the reaction Ir(C2H4)2(acac)* + H* → Ir(C2H4)2* + Hacac* on Ir(211) precovered with 5.5 H per nm², 1.82 nm² cell, Hacac: acetylacetone (enol), acac: acetylacetonate; rev-vdW-DF2 (remark: the barrier may be too low, as DFT didn't follow the whole path; DFT didn't follow the whole path); Ir-O separation at the saddle point for the dissociating bond: 2.20 Å; TS O···H distance (bond formation): 1.32 Å; magnitude of the TS imaginary frequency with the slab atoms held fixed: 1282 1/cm; total net Bader charge of the adsorbed species in the TS geometry: 0.15 e; zero-point energy correction to the forward activation energy: -0.09 eV